Crystal & System & Theory & VBM depth below vacuum [eV] \\
\hline
antimony triiodide & 2D sheet & DFT-r2SCAN & 6.37 \\